First-principles data

We ran HSE06 on r2SCAN geometries on an In atom (bonded to 5 O at 2.04 to 2.37 Å) in non-crystalline InGaZnO4 formed by cooling at 3 kelvin per picosecond (pristine, quenched model 1) (remark: such values missed their lab check, which had only other elements; a learned potential made the glass) and found that its quadrupole coupling C_Q of ¹¹⁵In is -341 MHz.
When an In atom (bonded to 5 O; 3.80 Å from the defect) at interstitial H (charge +1; as a hydroxyl; nearest metals In at 2.7 Å, In at 2.7 Å, In at 2.8 Å, In at 3.1 Å and In at 3.3 Å) in am-In2O3 is calculated with LAK on r2SCAN geometries (remark: such values missed their lab check, which had only other elements; a learned potential made the glass; includes a lasting rearrangement of the glass), the quadrupole coupling C_Q of ¹¹⁵In is -114 MHz.